Calculated properties

Q: What does optB88-vdW//rev-vdW-DF2 give for MoO(OH)Cl$_{2}$* + H* → MoOCl$_{2}$* + H$_{2}$O* on the Si-terminated (10$\bar{1}$1) surface of hexagonal MoSi$_{2}$ (remark: the same calculation in rev-vdW-DF2 missed its lab check)?
A: The transition-state energy relative to the separately adsorbed reactants is 1.70 eV.

Task: estimate the RPBE//rev-vdW-DF2 result for the reaction Ru(CH2CHCHCH2)(PhEt)* + O* → Ru(CH2CHCHCH)(PhEt)* + OH* on Ru(10-15) (PhEt: ethylbenzene) (remark: a lower path, on which other bonds change too, may exist; a much lower path may exist; further bonds break past the saddle).
Answer: transition-state energy relative to the separately adsorbed reactants 2.58 eV

Q: What does rev-vdW-DF2 give for the reaction MoH2(EtCp)2* + O* → MoH2(cyclo[C(CH2CH2)CHCHCHCH])(EtCp)* + OH* on Mo(110) (remark: this method missed its lab check)?
A: The transition-state energy relative to the separately adsorbed reactants is 2.28 eV.

Task: estimate the rev-vdW-DF2 result for the reaction Ti(N(CH3)2)* + H* → Ti* + HN(CH3)2* on Al-terminated γ-TiAl(110) (remark: this method missed its lab check; the saddle is only one stage's, and another may be higher; DFT didn't follow the whole path).
Answer: transition-state energy relative to the separately adsorbed reactants 1.40 eV

Task: estimate the RPBE//rev-vdW-DF2 result for the reaction CCH2CHC* + O* → CCHCHC* + OH* on Ir(211).
Answer: transition-state energy relative to the separately adsorbed reactants 1.54 eV

Q: What does rev-vdW-DF2 give for the reaction Rh(EtCp)(chd)* + O* → Rh(chd)* + cyclo[C(CH2CH3)(O)CHCHCHCH]* on Rh(111) (chd: 1,3-cyclohexadiene) (remark: this method missed its lab check; the path may rise further; a lower path, on which other bonds change too, may exist; only an estimate, as no saddle converged)?
A: The transition-state energy relative to the separately adsorbed reactants is 0.78 eV.

Q: What does rev-vdW-DF2 give for Co(CH$_{2}$CHCH$_{2}$)(CO)$_{3}$* + H* -> Co(CO)$_{3}$* + CH$_{3}$CHCH$_{2}$* on Co/Si-terminated CoSi (100) (remark: this method missed its lab check; the saddle is only one stage's, and another may be higher; DFT didn't follow the whole path)?
A: The transition-state energy relative to the separately adsorbed reactants is 0.81 eV.

Task: estimate the optB88-vdW//rev-vdW-DF2 result for the reaction TiCl2* + H* → TiCl* + HCl* on Si/Ti-terminated C54-TiSi2(131) (axes a < b < c) (remark: the same calculation in rev-vdW-DF2 missed its lab check; freeing the products takes more than this barrier; the saddle is mainly another motion than the bond's breaking; a reactant or product has no intact minimum).
Answer: transition-state energy relative to the separately adsorbed reactants 3.00 eV

Task: estimate the RPBE//rev-vdW-DF2 result for the surface reaction SiCl* + H* → HCl* + Si* on the Ni/Si-terminated NiSi(111) surface.
Answer: transition-state energy relative to the separately adsorbed reactants 1.76 eV

Q: What does RPBE//rev-vdW-DF2 give for the reaction Ni(CH2CHCH2)(Cp)* + O* → Ni(CH2CHCH)(Cp)* + OH* on Ni(111)?
A: The transition-state energy relative to the separately adsorbed reactants is 0.94 eV.

Task: estimate the RPBE//rev-vdW-DF2 result for the hydrogen transfer step MeC(NiPr)2* + N$_{2}$H$_{4}$* → MeC(NiPr)(NHiPr)* + NH$_{2}$NH* on Cu(111) (HiPr-amd: N,N'-diisopropylacetamidine, iPr-amd: N,N'-diisopropylacetamidinate).
Answer: transition-state energy relative to the separately adsorbed reactants 0.93 eV

Task: estimate the r2SCAN+rVV10//rev-vdW-DF2 result for the reaction Co(iPr-amd)2* + H* → Co(iPr-amd)* + HiPr-amd* on Co(0001) (HiPr-amd: N,N'-diisopropylacetamidine, iPr-amd: N,N'-diisopropylacetamidinate) (remark: the same calculation in rev-vdW-DF2 missed its lab check; its magnetic state may differ from rev-vdW-DF2's; the saddle is only one stage's, and another may be higher; the barrier may be far too high, as the path may not begin at the reactant's lowest pose; DFT didn't follow the whole path).
Answer: transition-state energy relative to the separately adsorbed reactants 2.89 eV

Task: estimate the optB88-vdW//rev-vdW-DF2 result for the reaction Ni(tmeda)Cl2* + H* → Ni(tmeda)Cl* + HCl* on Si-terminated NiSi2(111) (tmeda: tetramethylethylenediamine) (remark: the same calculation in rev-vdW-DF2 missed its lab check; a lower path, on which other bonds change too, may exist; only an estimate, as no saddle converged; further bonds break past the saddle).
Answer: transition-state energy relative to the separately adsorbed reactants 0.81 eV

Q: What does rev-vdW-DF2 give for the reaction RuF* + H* → Ru* + HF* on Ru/Si-terminated CsCl-type RuSi(110) (remark: this method missed its lab check; the saddle is only one stage's, and another may be higher; DFT didn't follow the whole path)?
A: The transition-state energy relative to the separately adsorbed reactants is 1.03 eV.

Q: What does optB88-vdW//rev-vdW-DF2 give for the reaction Co(tmeda)Cl2* + SiCl3* → Co(tmeda)Cl* + SiCl4* on Si-terminated CoSi2(111) (tmeda: tetramethylethylenediamine) (remark: the same calculation in rev-vdW-DF2 missed its lab check; close to its periodic image, so may depend on the cell's size; further bonds break past the saddle)?
A: The transition-state energy relative to the separately adsorbed reactants is 0.12 eV.

Task: estimate the RPBE//rev-vdW-DF2 result for the formation of CH$_{4}$* and Al* from Al(CH$_{3}$)* and H* on the Al-terminated RuAl (100) facet (remark: a lower minimum lies just before the saddle).
Answer: transition-state energy relative to the separately adsorbed reactants 1.41 eV